Computed values

A defect pair of Hf-site La and O-site C in hafnium(IV) oxide (HfO2) in Pca21 (in its lowest form at each charge) was studied in HSE06 (remark: not checked against measurements), where its acceptor level (0/−1) above Ev equals 3.27 eV, its dε(0/-1)/dP, referenced to the VBM equals -2 meV/GPa and its pressure derivative of the (0/-1) level depth below the conduction-band minimum equals 11 meV/GPa.
Hf-site Rh in ordered Hf0.5Zr0.5O2 in Pc (net spin 1 μB at charge -4 and 0 μB at charge -5, in a metastable form at charge -5) was studied in r2SCAN (remark: it has rearranged away from the named sites; one charge is never the lowest (negative U); this method missed its lab check), where its transition level (−4/−5) above Ev equals 4.21 eV and its transition level (−4/−5) below Ec equals 0.25 eV.